With harmonic transition-state theory on r²SCAN+rVV10//rev-vdW-DF2, we obtain for the reaction SiH₄* → SiH₃* + H* on Si-terminated MnP-type RhSi(011) (axes b < a < c) precovered with 8.8 Cl per nm² (in-plane cell area 1.58 nm²) (remark: the same calculation in rev-vdW-DF2 missed its lab check on clean surfaces' barriers; the saddle is mainly another motion than the bond's breaking) a log10 of the forward rate constant in s⁻¹ at 200 °C of 7.7, a log10 of the forward rate constant in s⁻¹ at 300 °C of 8.2, a log10 of the forward rate constant in s⁻¹ at 400 °C of 8.6 and a log10 of the reverse rate constant in s⁻¹ at 300 °C, per site at unit coverages of -0.8. With harmonic transition-state theory on RPBE//rev-vdW-DF2, we obtain for the formation of CH₃* and OH* from CH₃OH* on iridium (211) precovered with CH₂CHCH₂ at an areal density of 1.8 × 10¹⁴ cm⁻² (in-plane cell area 1.09 nm²) a log10 of the forward rate constant in s⁻¹ at 200 °C of -3.0, a log10 of the forward rate constant in s⁻¹ at 300 °C of -0.2, a log10 of the forward rate constant in s⁻¹ at 400 °C of 1.7, a log10 of the reverse rate constant in s⁻¹ at 300 °C, per site at unit coverages of -9.9 and a common logarithm of the reaction probability per surface collision from the gas phase at 300 °C, layer blocking not included of -17.2. With harmonic transition-state theory on rev-vdW-DF2, we obtain for the splitting of adsorbed CoH(PF₃)₄ into adsorbed Co(PF₃)₄ and one hydrogen adatom on Si-terminated CoSi₂(111) with silicon predeposited at an areal density of 6.1 atoms/nm² (in-plane cell area 1.49 nm²) (remark: this method missed its lab check on clean surfaces' barriers; the barrier may be too low, as DFT didn't follow the whole path) a log10 of the forward rate constant in s⁻¹ at 200 °C of 8.9, a log10 of the forward rate constant in s⁻¹ at 300 °C of 9.5, a log10 of the forward rate constant in s⁻¹ at 400 °C of 10.0 and a log10 of the reactive sticking coefficient at 300 °C of -2.7. Calculations on CHC(ads) → C2(ads) + H(ads) on tetragonal MoSi₂(110) (Mo/Si termination) with harmonic transition-state theory on RPBE//rev-vdW-DF2 yield a log10 of the forward rate constant in s⁻¹ at 200 °C of 2.8, a log10 of the forward rate constant in s⁻¹ at 300 °C of 4.7, a log10 of the forward rate constant in s⁻¹ at 400 °C of 6.0 and a log10 of the reverse rate constant in s⁻¹ at 300 °C, per site at unit coverages of 5.8. With harmonic transition-state theory on optB88-vdW//rev-vdW-DF2, we obtain for the decomposition of WCl₆* to WCl₅* + Cl* over silicon-terminated tetragonal WSi₂(112) with preadsorbed hydrogen (7.2 atoms/nm²) (in-plane cell area 1.24 nm²) (remark: the same calculation in rev-vdW-DF2 missed its lab check on clean surfaces' barriers; the layer rearranges into a higher form than its reference, and a lower one may exist; a ligand has nearly left the adsorbed molecule; no saddle, and the path may rise further; may be too fast, as any rise to the separated fragments isn't counted) a log10 of the forward rate constant in s⁻¹ at 200 °C of 10.3, a log10 of the forward rate constant in s⁻¹ at 300 °C of 10.7 and a log10 of the forward rate constant in s⁻¹ at 400 °C of 11.0. With harmonic transition-state theory on rev-vdW-DF2, we obtain for the reaction Ru(C2H5)Cp(CO)2* → Ru(C2H5)(CO)2* + (Cp)* on Ru(10-15) precovered with 8.9 NH per nm² (in-plane cell area 1.69 nm²) (remark: this method missed its lab check on clean surfaces' barriers; the barrier may be too high, as the path starts above the reactants' lowest state; only an estimate, as no saddle converged; may be too fast, as any rise to the separated fragments isn't counted) a log10 of the forward rate constant in s⁻¹ at 200 °C of -11.7, a log10 of the forward rate constant in s⁻¹ at 300 °C of -6.9, a log10 of the forward rate constant in s⁻¹ at 400 °C of -3.5 and a common logarithm of the reaction probability per surface collision from the gas phase at 300 °C, layer blocking not included of -12.8. With harmonic transition-state theory on r²SCAN+rVV10//rev-vdW-DF2, we obtain for cleavage of Si₂H₆* into SiH₃SiH₂* + H* on a δ-Ni₂Si(100) slab (cell axes b < a < c) terminated by Ni and pre-covered by 13.4 Si per nm² (in-plane cell area 1.05 nm²) (remark: the same calculation in rev-vdW-DF2 missed its lab check on clean surfaces' barriers; the surface itself rearranges) a log10 of the forward rate constant in s⁻¹ at 200 °C of 9.1, a log10 of the forward rate constant in s⁻¹ at 300 °C of 9.6, a log10 of the forward rate constant in s⁻¹ at 400 °C of 9.9, a log10 of the reverse rate constant in s⁻¹ at 300 °C, per site at unit coverages of -6.4 and a log10 of the reactive sticking coefficient at 300 °C of -2.0. With harmonic transition-state theory on optB88-vdW//rev-vdW-DF2, we obtain for the reaction OC(O)CHC(O)O* + O* → OC(O)CC(O)O* + OH* on Pt(111) (remark: the same calculation in rev-vdW-DF2 missed its lab check on barriers) a log10 of the forward rate constant in site⁻¹ s⁻¹ at 200 °C and unit coverages of -2.0, a log10 of the forward rate constant in site⁻¹ s⁻¹ at 300 °C and unit coverages of 0.7, a log10 of the forward rate constant in site⁻¹ s⁻¹ at 400 °C and unit coverages of 2.6 and a log10 of the reverse rate constant in s⁻¹ at 300 °C, per site at unit coverages of 1.1. With harmonic transition-state theory on rev-vdW-DF2, we obtain for SiCl₂* dissociation to SiCl* + Cl* on the Ni/Si termination of NiSi(111), Cl-precovered at 3.5 nm⁻² (in-plane cell area 1.16 nm²) (remark: this method missed its lab check on clean surfaces' barriers; the saddle has no imaginary mode on a rigid slab; the surface itself rearranges) a log10 of the forward rate constant in s⁻¹ at 200 °C of 9.6, a log10 of the forward rate constant in s⁻¹ at 300 °C of 10.1, a log10 of the forward rate constant in s⁻¹ at 400 °C of 10.4 and a log10 of the reverse rate constant in s⁻¹ at 300 °C, per site at unit coverages of 5.0. Calculations on the reaction Al(N(CH3)2)Cl* → AlCl* + N(CH3)2* on Al/Cu-terminated θ-CuAl2(101) with harmonic transition-state theory on rev-vdW-DF2 (remark: this method missed its lab check on barriers) yield a log10 of the forward rate constant in s⁻¹ at 200 °C of 6.0, a log10 of the forward rate constant in s⁻¹ at 300 °C of 7.3, a log10 of the forward rate constant in s⁻¹ at 400 °C of 8.2 and a log10 of the reverse rate constant in s⁻¹ at 300 °C, per site at unit coverages of 8.7. Calculations on the reaction Co(iPr-dad)2* → Co(CH3CH(CH3)NCHCNCH(CH3)CH3)(iPr-dad)* + H* on Co/Si-terminated CoSi(100) precovered with 2.6 CH3 per nm² (1.56 nm² cell, iPr-dad: 1,4-diisopropyl-1,4-diazabutadiene) with harmonic transition-state theory on rev-vdW-DF2 (remark: this method missed its lab check on clean surfaces' barriers; the program warned about an electronic state; may be too fast, as any rise to the separated fragments isn't counted) yield a log10 of the forward rate constant in s⁻¹ at 200 °C of 6.8, a log10 of the forward rate constant in s⁻¹ at 300 °C of 8.0 and a log10 of the forward rate constant in s⁻¹ at 400 °C of 8.8. Calculations on Ta(CH₃O)₃(NH₃)* + CH₃O* formation from Ta(CH₃O)₄(NH₃)* on the (101̄1) plane of ε-TaN with a terminating N layer with harmonic transition-state theory on RPBE//rev-vdW-DF2 (remark: the barrier may be too low, as DFT didn't follow the whole path) yield a log10 of the forward rate constant in s⁻¹ at 200 °C of 9.9, a log10 of the forward rate constant in s⁻¹ at 300 °C of 10.5, a log10 of the forward rate constant in s⁻¹ at 400 °C of 11.0 and a log10 of the reverse rate constant in s⁻¹ at 300 °C, per site at unit coverages of 7.6. Calculations on the elementary step *CH₂CHCHC → *CHCHCHC + *H on the Si/Ti-terminated (131) facet of TiSi₂ (C54 structure, a < b < c) with harmonic transition-state theory on RPBE//rev-vdW-DF2 (remark: the barrier may be far too high, as the path may not begin at the reactant's lowest pose) yield a log10 of the forward rate constant in s⁻¹ at 200 °C of 1.0, a log10 of the forward rate constant in s⁻¹ at 300 °C of 3.1, a log10 of the forward rate constant in s⁻¹ at 400 °C of 4.5 and a log10 of the reverse rate constant in s⁻¹ at 300 °C, per site at unit coverages of 3.8. Calculations on Mo(CH₂CHCHCH₂)₃* → Mo(CH₂CHCHCH₂)₂(CH₂CHCHCH)* + H* on Mo(110) with 11.4 × 10¹⁴ H atoms/cm² present beforehand (in-plane cell area 1.75 nm²) with harmonic transition-state theory on RPBE//rev-vdW-DF2 (remark: the barrier may be far too high, as the path may not begin at the reactant's lowest pose; may be too fast, as any rise to the separated fragments isn't counted; the reactant is unbound in this method, so this means little) yield a log10 of the forward rate constant in s⁻¹ at 200 °C of 2.3, a log10 of the forward rate constant in s⁻¹ at 300 °C of 4.2 and a log10 of the forward rate constant in s⁻¹ at 400 °C of 5.5. With harmonic transition-state theory on RPBE//rev-vdW-DF2, we obtain for the Ta(CH₃)₃Cl–Cl bond-breaking step Ta(CH₃)₃Cl₂* → Ta(CH₃)₃Cl* + Cl* on Si-terminated TaSi₂(101̄2) with 6.5 CH₃ nm⁻² preadsorbed (in-plane cell area 1.53 nm²) (remark: the surface itself rearranges; the saddle has no imaginary mode on a rigid slab; the layer rearranges into a higher form than its reference, and a lower one may exist; may be too fast, as any rise to the separated fragments isn't counted; the reactant is unbound in this method, so this means little) a log10 of the forward rate constant in s⁻¹ at 200 °C of -36.3, a log10 of the forward rate constant in s⁻¹ at 300 °C of -28.6 and a log10 of the forward rate constant in s⁻¹ at 400 °C of -23.2. Calculations on the reaction Rh(acac)(cod)* + O* → Rh(cyclo[CCH2CH2CHCHCH2CH2CH])(acac)* + OH* on Rh(211) precovered with 7.9 O per nm² (1.78 nm² cell, acac: acetylacetonate, cod: 1,5-cyclooctadiene) with harmonic transition-state theory on RPBE//rev-vdW-DF2 (remark: the surface itself rearranges; the layer rearranges into a higher form than its reference, and a lower one may exist; the barrier may be too high, as the path starts above the reactants' lowest state; may be too fast, as any rise to the separated fragments isn't counted) yield a log10 of the forward rate constant in site⁻¹ s⁻¹ at 200 °C and unit coverages of -22.2, a log10 of the forward rate constant in site⁻¹ s⁻¹ at 300 °C and unit coverages of -16.1 and a log10 of the forward rate constant in site⁻¹ s⁻¹ at 400 °C and unit coverages of -11.7. With harmonic transition-state theory on RPBE//rev-vdW-DF2, we obtain for the reaction Al(CH3)3* + NiCl2* → Al(CH3)3Cl* + NiCl* on Ni(111) (remark: only an estimate, as no saddle converged) a log10 of the forward rate constant in site⁻¹ s⁻¹ at 200 °C and unit coverages of 4.6, a log10 of the forward rate constant in site⁻¹ s⁻¹ at 300 °C and unit coverages of 5.8 and a log10 of the forward rate constant in site⁻¹ s⁻¹ at 400 °C and unit coverages of 6.7. With harmonic transition-state theory on rev-vdW-DF2, we obtain for the reaction Hf(MeCp)2N* + H* → Hf(MeCp)N* + MeCpH* on Hf/N-terminated HfN(100) (MeCpH: 1-methylcyclopentadiene) (remark: this method missed its lab check on barriers; an adsorbate's ring lies on the surface, and has nearly left its metal; the saddle is only one stage's, and another may be higher; the barrier may be far too high, as the path may not begin at the reactant's lowest pose; DFT didn't follow the whole path) a log10 of the forward rate constant in site⁻¹ s⁻¹ at 200 °C and unit coverages of -7.4, a log10 of the forward rate constant in site⁻¹ s⁻¹ at 300 °C and unit coverages of -3.9 and a log10 of the forward rate constant in site⁻¹ s⁻¹ at 400 °C and unit coverages of -1.4. With harmonic transition-state theory on r²SCAN+rVV10//rev-vdW-DF2, we obtain for ZrBr₂(ads) → ZrBr(ads) + Br(ads) on Al-terminated D023-ZrAl₃(110) (remark: the same calculation in rev-vdW-DF2 missed its lab check on barriers; the saddle has no imaginary mode on a rigid slab) a log10 of the forward rate constant in s⁻¹ at 200 °C of 5.0, a log10 of the forward rate constant in s⁻¹ at 300 °C of 6.2, a log10 of the forward rate constant in s⁻¹ at 400 °C of 7.1 and a log10 of the reverse rate constant in s⁻¹ at 300 °C, per site at unit coverages of 7.4. Calculations on the Ni(CH₂CHCH₂)(CH₂CHCH)–H bond-breaking step Ni(CH₂CHCH₂)₂* → Ni(CH₂CHCH₂)(CH₂CHCH)* + H* on Si-terminated NiSi₂(111) with 2.6 N(CH₃)₂ nm⁻² preadsorbed (in-plane cell area 1.15 nm²) with harmonic transition-state theory on optB88-vdW//rev-vdW-DF2 (remark: the same calculation in rev-vdW-DF2 missed its lab check on clean surfaces' barriers; may be too fast, as any rise to the separated fragments isn't counted) yield a log10 of the forward rate constant in s⁻¹ at 200 °C of -0.5, a log10 of the forward rate constant in s⁻¹ at 300 °C of 1.9, a log10 of the forward rate constant in s⁻¹ at 400 °C of 3.5 and a common logarithm of the reaction probability per surface collision from the gas phase at 300 °C, layer blocking not included of 0.0. Calculations on the reaction TiI4* → TiI3* + I* on Al-terminated γ-TiAl(110) precovered with 8.8 H per nm² (1.37 nm² cell) with harmonic transition-state theory on rev-vdW-DF2 (remark: this method missed its lab check on clean surfaces' barriers; may be too fast, as any rise to the separated fragments isn't counted; DFT didn't follow the whole path) yield a log10 of the forward rate constant in s⁻¹ at 200 °C of 10.0, a log10 of the forward rate constant in s⁻¹ at 300 °C of 10.4, a log10 of the forward rate constant in s⁻¹ at 400 °C of 10.7 and a common logarithm of the reaction probability per surface collision from the gas phase at 300 °C, layer blocking not included of 0.0. With harmonic transition-state theory on rev-vdW-DF2, we obtain for the reaction Ru(acac)* → Ru* + acac* on Al/Ru-terminated RuAl(110) (acac: acetylacetonate) (remark: this method missed its lab check on barriers) a log10 of the forward rate constant in s⁻¹ at 200 °C of 7.3, a log10 of the forward rate constant in s⁻¹ at 300 °C of 8.2, a log10 of the forward rate constant in s⁻¹ at 400 °C of 8.8 and a log10 of the reverse rate constant in s⁻¹ at 300 °C, per site at unit coverages of 8.4. Calculations on SiCl₂* → SiCl* + Cl* on N-precovered, Si-terminated Mo₃Si(110) (14.8 N/nm²) (in-plane cell area 1.35 nm²) with harmonic transition-state theory on RPBE//rev-vdW-DF2 (remark: the surface itself rearranges; the layer has a lower arrangement that the search missed; may include a further rebuilding of the surface) yield a log10 of the forward rate constant in s⁻¹ at 200 °C of 5.3, a log10 of the forward rate constant in s⁻¹ at 300 °C of 6.6 and a log10 of the forward rate constant in s⁻¹ at 400 °C of 7.5. With harmonic transition-state theory on r²SCAN+rVV10//rev-vdW-DF2, we obtain for the surface reaction cyclo[CH₂CH₂CH₂CHCH](ads) → cyclo[CH₂CH₂CHCHCH](ads) + H(ads) on Ti₅Si₃(0001) with mixed Si/Ti termination (remark: the same calculation in rev-vdW-DF2 missed its lab check on barriers; run without spin, with rev-vdW-DF2's change with spin added; the program warned about an electronic state) a log10 of the forward rate constant in s⁻¹ at 200 °C of 5.7, a log10 of the forward rate constant in s⁻¹ at 300 °C of 7.0, a log10 of the forward rate constant in s⁻¹ at 400 °C of 7.8, a log10 of the reverse rate constant in s⁻¹ at 300 °C, per site at unit coverages of -0.9 and a log10 of the reactive sticking coefficient at 300 °C of 0.0. Calculations on splitting of adsorbed CN into adsorbed carbon and adsorbed N on Al-terminated NiAl(100) with harmonic transition-state theory on RPBE//rev-vdW-DF2 yield a log10 of the forward rate constant in s⁻¹ at 200 °C of -3.9, a log10 of the forward rate constant in s⁻¹ at 300 °C of -1.0, a log10 of the forward rate constant in s⁻¹ at 400 °C of 1.1 and a log10 of the reverse rate constant in s⁻¹ at 300 °C, per site at unit coverages of -10.8. Calculations on SiBr₃CH₃* → SiBr₂CH₃* + Br* on the Si-terminated Mo₅Si₃(110) surface with harmonic transition-state theory on optB88-vdW//rev-vdW-DF2 (remark: the same calculation in rev-vdW-DF2 missed its lab check on barriers; an adsorbed state has a lower form, perhaps behind a barrier; DFT didn't follow the whole path) yield a log10 of the forward rate constant in s⁻¹ at 200 °C of 8.3, a log10 of the forward rate constant in s⁻¹ at 300 °C of 9.0 and a log10 of the forward rate constant in s⁻¹ at 400 °C of 9.5. With harmonic transition-state theory on RPBE//rev-vdW-DF2, we obtain for the elementary step Al(CH₃CH(CH₂)CH₃)2(CH₂CHCH₂)* → Al(CH₃CH(CH₂)CH₃)2* + CH₂CHCH₂* on the Al-terminated Ni₂Al₃(101̄1) surface a log10 of the forward rate constant in s⁻¹ at 200 °C of 13.0, a log10 of the forward rate constant in s⁻¹ at 300 °C of 12.9, a log10 of the forward rate constant in s⁻¹ at 400 °C of 12.9, a log10 of the reverse rate constant in s⁻¹ at 300 °C, per site at unit coverages of 7.0 and a log10 of the reactive sticking coefficient at 300 °C of -0.2. Calculations on bond cleavage in Mo(NH₃)P(PF₃)* yielding Mo(NH₃)(PF₃)* and P* on the Mo/N-terminated (001) facet of β-phase Mo₂N with harmonic transition-state theory on r²SCAN+rVV10//rev-vdW-DF2 (remark: the same calculation in rev-vdW-DF2 missed its lab check on barriers) yield a log10 of the forward rate constant in s⁻¹ at 200 °C of 3.8, a log10 of the forward rate constant in s⁻¹ at 300 °C of 5.4, a log10 of the forward rate constant in s⁻¹ at 400 °C of 6.5 and a log10 of the reverse rate constant in s⁻¹ at 300 °C, per site at unit coverages of 10.1.